First-principles data

| formula | space group | functional | remark | result | experimental value |
|---|---|---|---|---|---|
| tetragonal Ni4Cu3Al | I4/mmm, #139 | SevenNet-0 (machine-learned potential) | without LO-TO splitting | highest zone-center phonon frequency 318 cm⁻¹ | - |
| cubic PdBiTe | P2_13, #198 | vdW-DF3-opt1 | - | theoretical band gap 0.0 eV | band gap = 0 eV (cobaltite type, a metal, no gap) |